DFT results

crystal	symmetry	case	theory	result
La4Be5B11O27F	P1	-	r2SCAN+rVV10	calculated energy gap 5.06 eV
Br3CsTl(111) slab	Fm-3m	another cut	r2SCAN+rVV10	surface energy σ 0.20 J m⁻²
Ba9O27SnZr8	P-31m	-	r2SCAN	optical dielectric constant 4.44; minimum optical phonon frequency at q = 0 79 1/cm; highest Γ-point phonon frequency including LO–TO splitting 781 1/cm; average frequency ω_avg of the polar lattice vibrations 134 1/cm; minimum eigenvalue of the static dielectric tensor 44.2
C4Na	Pmma	-	r2SCAN+rVV10	heat of formation 0.07 eV per atom